| Formula | Symmetry | System | Method | Remark | 3D O vacancy migration barrier [eV] |
|---|---|---|---|---|---|
| Sc$_2$V$_3$O$_8$ | No. 2 | - | r2SCAN+U (on a learned potential's structures, which DFT didn't relax again where its forces were small, with any size correction from that potential's own relaxations) | here with no correction for the supercell's size | 1.27 |
| monoclinic Gd$_2$O$_3$ | - | - | r2SCAN (on a learned potential's structures, which DFT didn't relax again where its forces were small, with any size correction from that potential's own relaxations) | here with no correction for the supercell's size | 0.85 |
| ScCrO$_3$ | No. 161 | ion: O, by: vacancy, directions: 3 | r2SCAN (on a learned potential's structures, which DFT didn't relax again where its forces were small, with any size correction from that potential's own relaxations) | - | 0.96 |
| Gd2S3-type Y$_2$O$_3$ | No. 62 | - | r2SCAN (on a learned potential's structures, which DFT didn't relax again where its forces were small, with any size correction from that potential's own relaxations) | - | 1.62 |
| Sr3MgIrO6 | R-3c | - | r2SCAN (on a learned potential's structures, which DFT didn't relax again where its forces were small, with any size correction from that potential's own relaxations) | - | 1.79 |
| PbZnIn2O6 | R3 | - | r2SCAN (on a learned potential's structures, which DFT didn't relax again where its forces were small, with any size correction from that potential's own relaxations) | - | 0.85 |
| Tl$_2$Ti$_4$O$_9$ | No. 12 | - | r2SCAN+rVV10 (on a learned potential's structures, which DFT didn't relax again where its forces were small, with any size correction from that potential's own relaxations) | - | 3.26 |
| K$_2$Ti$_4$O$_9$ | No. 12 | - | r2SCAN+rVV10 (on a learned potential's structures, which DFT didn't relax again where its forces were small, with any size correction from that potential's own relaxations) | - | 3.78 |
| pseudobrookite Fe$_2$TiO$_5$ | - | - | r2SCAN+U (on a learned potential's structures, which DFT didn't relax again where its forces were small, with any size correction from that potential's own relaxations) | here with no correction for the supercell's size | 1.64 |
| sanmartinite (ZnWO$_4$) | - | - | r2SCAN (on a learned potential's structures, which DFT didn't relax again where its forces were small, with any size correction from that potential's own relaxations) | - | 2.18 |
| KPaO$_3$ | No. 221 | - | r2SCAN (on a learned potential's structures, which DFT didn't relax again where its forces were small, with any size correction from that potential's own relaxations) | - | 0.66 |
| ilmenite-type ZnTiO$_3$ | No. 148 | - | r2SCAN (on a learned potential's structures, which DFT didn't relax again where its forces were small, with any size correction from that potential's own relaxations) | - | 1.48 |